We ran RPBE on interstitial Ti in Al2Ti [Cmmm] (with the a axis shorter than b) (remark: the same calculation in r2SCAN missed its lab check on diffusion in compounds; a lower path may exist) and found that its migration barrier (along a) is 1.19 eV, its activation energy of diffusion, formation plus migration (along a, stoichiometric crystal at 300 °C) is 5.02 eV, its migration barrier (along b) is 2.16 eV, its activation energy of diffusion, formation plus migration (along b, stoichiometric crystal at 300 °C) is 6.00 eV and its migration barrier counted from the lowest metastable state on its path (along b) is 1.01 eV.
We ran r2SCAN on Co migration by the interstitial mechanism in Ti3SiC2 [P63/mmc] (remark: not checked against measurements) and found that its migration barrier (within the (001) plane) is 0.36 eV, its upper bound on the migration barrier (in all three dimensions) is 5.94 eV and its solution energy at the highest saddle (against bulk Co) is 0.90 eV.